Simulation summary

Calculations on monoclinic Br4I2Zr3 [No. 8] with rev-vdW-DF2 yield a theoretical energy gap of 0.50 eV.

Calculations on hexagonal As2GeHf3Mo3 [No. 189] with r2SCAN, from the Fermi surface yield an average unscreened plasma frequency of 2.38 eV.

With r2SCAN+rVV10, we obtain for tetragonal Cs2H6NiTi [No. 123] a V/N of 13.4 Å^3/atom.

Calculations on defect chalcopyrite CdGa2Se4 [I-4] with r2SCAN+rVV10 yield a formation energy per atom of -0.73 eV per atom.